Calculated properties

Calculations on L12 PdCu₃ (space group Pm3̄m, no. 221) (on the lattice of AuCu3) with PBEsol yield a Drude ħω_p (rms average over x, y and z) of 6.814 eV, a direction-averaged ρλ of 8.189 10⁻¹⁶ Ω m², a VRH Poisson's ratio of 0.344, an isotropic aggregate VP of 4.550 km/s, a transverse elastic wave velocity in the polycrystal of 2.219 km/s and a Debye temperature from elastic constants of 317.1 K. When unstrained PdCu3 (disordered fcc (A1), Fm-3m) is measured, the Debye temperature is 323 K (calorimetric).

Calculations on cubic RuCoAl₂ (space group Fm3̄m, no. 225) with PBE yield a Drude ħω_p (rms average over x, y and z) of 5.590 eV, a direction-averaged ρλ of 10.28 10⁻¹⁶ Ω m², a VRH Poisson's ratio of 0.254, an isotropic aggregate VP of 6.955 km/s, a transverse elastic wave velocity in the polycrystal of 3.992 km/s and a Debye temperature from elastic constants of 566.8 K.

With PBE, we obtain for tetragonal Ru₂PtCuAl₂ (space group P4/mmm, no. 123) a Drude ħω_p (rms average over x, y and z) of 4.726 eV, a free-carrier plasma energy in the ab plane of 5.098 eV, a direction-averaged ρλ of 8.613 10⁻¹⁶ Ω m² and a resistivity–mean free path product in the basal plane of 7.014 10⁻¹⁶ Ω m².

With PBE, we obtain for B2 IrAl (at 6 GPa) a Drude ħω_p (rms average over x, y and z) of 4.381 eV and a direction-averaged ρλ of 23.09 10⁻¹⁶ Ω m².

Calculations on L12 LaPb₃ (space group Pm3̄m, no. 221) with PBE yield a Drude ħω_p (rms average over x, y and z) of 6.348 eV and a direction-averaged ρλ of 10.62 10⁻¹⁶ Ω m².

With PBEsol, we obtain for trigonal niobium hemicarbide (space group P3̄m1, no. 164) (remark: doubtful) a Drude ħω_p (rms average over x, y and z) of 3.240 eV and a free-carrier plasma energy in the ab plane of 3.212 eV.

Calculations on rhombohedral elemental bismuth with PW91 yield a Drude ħω_p (rms average over x, y and z) of 2.172 eV, a free-carrier plasma energy in the ab plane of 2.318 eV and a resistivity–mean free path product in the basal plane of 79.56 10⁻¹⁶ Ω m².

Calculations on trigonal vanadium hemicarbide (space group P3̄m1, no. 164) with PBEsol (remark: doubtful) yield a Drude ħω_p (rms average over x, y and z) of 2.446 eV, an intraband plasma energy for polarisation parallel to the c axis of 2.527 eV and a c-axis resistivity–mean free path product of 22.45 10⁻¹⁶ Ω m².

Calculations on rock-salt lanthanum monosulphide with PBEsol (remark: doubtful) yield a Drude ħω_p (rms average over x, y and z) of 5.981 eV and a direction-averaged ρλ of 10.92 10⁻¹⁶ Ω m².

Calculations on trigonal titanium disulphide (space group P3̄m1, no. 164) with PBE+D3(BJ) (remark: doubtful) yield a Drude ħω_p (rms average over x, y and z) of 1.635 eV, a free-carrier plasma energy in the ab plane of 1.609 eV and an intraband plasma energy for polarisation parallel to the c axis of 1.687 eV.